When 1T-Nb2CS2 [P-3m1] is calculated with r2SCAN+rVV10, the enthalpy of formation is -1.1 eV/atom.

When NaPrO2 (sodium praseodymium oxide) [#141] is calculated with r2SCAN, the enthalpy of formation is -2.8 eV/atom.

We ran r2SCAN+U on Sr3FeTiO7 (strontium iron titanium oxide) [#107] and found that its enthalpy of formation is -2.9 eV/atom.

When Sr3TiO5 (strontium titanium oxide) [#140] is calculated with r2SCAN, the enthalpy of formation is -3.2 eV/atom.

We ran r2SCAN on antifluorite Rh2P and found that its enthalpy of formation is -0.8 eV/atom.

Experimentally, Cu2OCl2 (Fddd) has a formation enthalpy of -90 kcal/mol (single crystal, 298 K). When Cu2OCl2 [#70] is calculated with r2SCAN, the enthalpy of formation is -0.8 eV/atom.

When La2MgO4 [Cmce] is calculated with r2SCAN, the enthalpy of formation is -3.4 eV/atom.

We ran r2SCAN on double perovskite Ba2YbRuO6 and found that its enthalpy of formation is -2.7 eV/atom.

When Sr3B6O11F2 [P21] is calculated with r2SCAN, the enthalpy of formation is -3.1 eV/atom.

When KPb2Br5 (potassium lead bromide) [#140] is calculated with r2SCAN+rVV10, the enthalpy of formation is -1.3 eV/atom.

When BaCr2O4 (barium chromium oxide) [#59] is calculated with r2SCAN+U, the enthalpy of formation is -2.6 eV/atom.

When NdFe3(BO3)4 [R32] is calculated with r2SCAN+U, the enthalpy of formation is -2.5 eV/atom.